Simulation summary

crystal  system  functional  remark  log10 of the uptake rate ratio of Co(0001) to SiO2 at 350 °C
bare Co(0001) vs. a-SiO2 (4.1 OH/nm²)  initial uptake of bis(cyclopentadienyl)dihydridomolybdenum with no inhibitor, under 10 Pa of precursor  transition-state theory on r2SCAN+rVV10 (no better than guessing on published processes)  this method missed its lab check on sticking probabilities; first steps on ideal surfaces, not a film's selectivity; one patch of a glass that a learned potential made; the slab has a lower form; this approach missed its lab check on selectivity; uptake on Co(0001) may be too high; uptake on SiO2 may be too high  6.5